Calculated properties

At the DD-PBE0 on HSE06 geometries level, the F_O–Ti_Hf complex in ferroelectric orthorhombic HfO2 (charge 0, spin 1/2, on the O site with 3 Hf at a mean 2.10 Å, about C1 symmetry, nucleus: O with 1 Ti at 2.10 Å and 3 Hf at 2.12 to 2.23 Å, 2.1 Å from the atom with the most spin) (remark: the electron may be partly the host's own) shows an isotropic hyperfine interaction with the oxygen-17 nucleus of 2.70 MHz, a uniaxial hyperfine constant b of the oxygen-17 nucleus (A∥ = a + 2b) of -2.19 MHz, an e²qQ/h for ¹⁷O of -1.00 MHz and an atomic spin population (Voronoi partitioning) of 0.017 electrons.
At the transition-state theory on rev-vdW-DF2//r2SCAN+rVV10 level, the reaction Ta-O-H* + LaCp3 → Ta-O-La(C5H5)2* + CpH (next cycle's ligand exchange; following O-H* + TaCl5 → O-TaCl4* + HCl and then O-TaCl4* + H2O → O-TaCl3(OH)* + HCl and then O-TaCl3(OH)* + H2O → O-TaCl2(OH)2* + HCl and then O-TaCl2(OH)2* + H2O → O-TaCl(OH)3* + HCl and then O-TaCl(OH)3* + H2O → O-Ta(OH)4* + HCl; the grafted Ta is bonded to one O and one OH of the surface) on α-cristobalite SiO2(101) with 4.9 single silanols per nm² (1.63 nm² cell) (remark: r2SCAN+rVV10 missed its lab check on barriers; the products lie above the transition state) shows a base-10 log of the elementary-step rate constant, in s⁻¹, from the adsorbed initial state at 100 °C of 10.3, a base-10 log of the elementary-step rate constant, in s⁻¹, from the adsorbed initial state at 200 °C of 10.7, a base-10 log of the elementary-step rate constant, in s⁻¹, from the adsorbed initial state at 300 °C of 10.9 and a base-10 log of the elementary-step rate constant, in s⁻¹, from the adsorbed initial state at 400 °C of 11.1.
According to DD-r2SCAN, the Mg_Al–H_i complex in wurtzite AlN (spin magnetic moments of 0 and 1 μB in charge states 0 and -1, respectively, metastable in charge state -1) (remark: one charge is never the lowest (negative U); from an extrapolated curve; such values missed their lab check) has an E_rel (q = -1, from the q = 0 geometry) of 1.99 eV.
At the rev-vdW-DF2//r2SCAN+rVV10 level, the reaction Ga(CH3)3(g) + NH2* → NH(Ga(CH3)2)* + CH4(g) (exchange with a surface group; the two bonds swap partners) at a surface Ga atom on otherwise clean GaN(10-10) (a neighbouring N bears H, 1.32 nm² cell) (remark: not checked against measurements) shows an E_ads of the unreacted molecule (negative = bound) of -1.37 eV, an E(separated products) − E(separated reactants) of -1.30 eV, an E(adsorbed products) − E(separated reactants), before desorption of -1.53 eV and a desorption energy of the gaseous product of 0.24 eV.